Computed values

[transition-state theory on r²SCAN+rVV10] adsorbate-free Si(100) with p(2×2) dimer buckling, Si2H6 adsorbed, in-plane cell area 1.18 nm², pressure of the gas 10 Pa: log10 of the equilibrium fractional coverage by the intact molecule, ignoring reactions (250 °C) = -6.1
[HSE06 on r²SCAN geometries] non-crystalline Ga-Zn oxide of metal composition Ga:Zn = 1:1, Ga atom (neighbours O at 1.82, 1.85 and 1.94 Å; H at 1.64 Å; nearest metal Ga at 2.92 Å; 1.64 Å from the defect) at an O vacancy holding one H (charge 0; as H on metal; the missing O was bonded to 2 Ga and 1 Zn; nearest metals Ga at 1.8 Å, Zn at 2.0 Å, Ga at 2.9 Å, Zn at 3.0 Å and Zn at 3.1 Å) (remark: a learned potential made the glass; this form is never the stable one in HSE06): net s spin on the atom (in its PAW sphere) = 0.006 electrons, net p spin on the atom (in its PAW sphere) = 0.009 electrons, net d spin on the atom (in its PAW sphere) = 0.001 electrons
[r²SCAN+rVV10] unsupported 8-cation-layer HfO2 (100) slab cleaved from the tetragonal P42/nmc phase, indexed with a = 3.6 Å, b = 3.6 Å, c = 5.2 Å, slab cell relaxed in plane, per-area values normalized to the as-cut area, no adsorbates (remark: not checked against measurements; the film left that phase as it relaxed, and what it became depends on the search): excess energy per surface area (mean of both faces, relative to the crystal) = 1.147 J/m², energy relative to the bulk monoclinic (P21/c) phase = 456.8 meV per cation, magnitude of the difference between its faces' vacuum levels = 0.00 eV
[rev-vdW-DF2] reaction C5H6* → C5H5* + H* on the Ru(10-15) surface: C-H distance in the transition state (breaking bond) = 1.44 Å, magnitude of the transition state's imaginary frequency (rigid slab) = 792 cm-1, net Bader charge on the adsorbate in the transition state = -0.27 e, zero-point correction to the forward barrier = -0.14 eV
[DFT-r2SCAN] InGaZnO4 quenched into the amorphous state at 270 K ps⁻¹, O atom (bonded to 1 In, 1 Ga and 1 Zn; 2.52 Å from the defect) at interstitial H (charge +1; as a hydroxyl; nearest metals Zn at 2.2 Å, Ga at 2.4 Å, Zn at 2.6 Å, Zn at 2.7 Å and In at 2.7 Å) (remark: such values missed their lab check; a learned potential made the glass): quadrupole coupling C_Q of ¹⁷O = 6.73 MHz, field-gradient asymmetry η = 0.32
[DFT-HSE06] an O vacancy near the interface of amorphous SiO2 on amorphous InGaZnO4, 0.3 Å into the amorphous SiO2 from interface 1, total charge +1, reaction: H in the O vacancy → the vacancy + H on a nearby anion (remark: one path at one site in one model; not checked against measurements): forward barrier = 1.82 eV, reverse barrier = 1.31 eV, reaction energy (final less initial state) = 0.51 eV
[optB88-vdW//r²SCAN+rVV10] bare W(110), reaction [C4H10O3Si]H* + HfCl4 → [C4H10O3Si]HfCl3* + HCl at a full inhibitor layer of butyltrihydroxysilane (bound by Si(nBu)(OH)3 → SiC4H11O3* + ½ H2; 5.4 per nm²), less one molecule per cell,, 1.48 nm² cell (remark: not checked against measurements; the reference layer relaxed to a lower form; the separated products may be too high): reaction energy (from the separated reactants to the separated products) = 0.30 eV
[DFT-r2SCAN] amorphous oxide with a metal composition of In:Ga:Zn = 2:1:3, H on metal at an O vacancy holding one H (charge +1) (remark: such values missed their lab check, which had only other elements; a learned potential made the glass): size of the quadrupole coupling C_Q of ²H (mean over 6 sites) = 0.052 MHz, size of the quadrupole coupling C_Q of ²H (lowest of 6 sites) = 0.036 MHz, size of the quadrupole coupling C_Q of ²H (highest of 6 sites) = 0.066 MHz, scatter (1σ) of the size of the quadrupole coupling C_Q of ²H (over 6 sites) = 0.012 MHz